Simulation summary

Fe3Co2Mn (P-3m1, No. 164), -1% biaxial strain in the (10-10) plane / AM05 / net magnetic moment μ 2.08 Bohr magnetons per atom